DFT results

Calculations on AgNi$_2$Co$_3$ (P4/mmm) with HSE06 yield a near-Fermi-level density of states (DOS, window half-width ≈ 0.2 eV) of 0.367 states/eV per atom, a spin polarisation near the Fermi level of -48.06 % and a maximum site-projected spin moment of 2.247 μB.